Simulation summary

With optB88-vdW//rev-vdW-DF2, we obtain for Al(C2H5)2(dmap) adsorbed on Al-terminated Ni2Al3(10-11) (dmap: 1-dimethylamino-2-propoxide) (remark: the same calculation in rev-vdW-DF2 missed its lab check on binding energies) a Gibbs free energy change on adsorption (harmonic) at 200 °C and 10 Pa of -0.62 eV, a Gibbs free energy change on adsorption (harmonic) at 300 °C and 10 Pa of -0.33 eV and a Gibbs free energy change on adsorption (harmonic) at 400 °C and 10 Pa of -0.04 eV.
Calculations on Zn(C2H5)F(ads) on Pt(111) with optB88-vdW//rev-vdW-DF2 (remark: the same calculation in rev-vdW-DF2 missed its lab check on binding energies) yield a Gibbs free energy change on adsorption (harmonic) at 200 °C and 10 Pa of -0.03 eV, a Gibbs free energy change on adsorption (harmonic) at 300 °C and 10 Pa of 0.21 eV and a Gibbs free energy change on adsorption (harmonic) at 400 °C and 10 Pa of 0.45 eV.